Calculated properties

Ti3Ga5 [No. 47] by AM05 → DOS within ~0.2 eV of E_F 0.526 states/eV per atom
SrSnAs [Cmcm] by r2SCAN meta-GGA (remark: doubtful) → DOS within ~0.2 eV of E_F 0.337 states/eV per atom
Co2AgAl [No. 156], -1% uniaxial strain along [1-100] by r2SCAN meta-GGA → DOS within ~0.2 eV of E_F 0.441 states/eV per atom, average electron speed at the Fermi level 4.247 10⁵ m/s, spin polarisation near the Fermi level -36.42 %, maximum local spin moment 2.077 Bohr magnetons, energy relative to the unstrained structure 0.580 meV atom⁻¹, applied uniaxial stress (σ > 0 for tension) -1.540 GPa
ε-NiIn [No. 191] by DFT-LDA → DOS within ~0.2 eV of E_F 0.526 states/eV per atom
Cu3Ga [No. 225] by DFT-LDA → DOS within ~0.2 eV of E_F 0.259 states/eV per atom, average electron speed at the Fermi level 11.96 10⁵ m/s
Pb3HgTe4 [R3m], on the lattice of Cd3HgTe4 by r2SCAN meta-GGA (remark: doubtful) → DOS within ~0.2 eV of E_F 0.249 states/eV per atom
HfZrSn2As2 [No. 99] by optPBE-vdW → DOS within ~0.2 eV of E_F 0.469 states/eV per atom
rock-salt TaC by HSE06 hybrid DFT → DOS within ~0.2 eV of E_F 0.251 states/eV per atom, average electron speed at the Fermi level 11.98 10⁵ m/s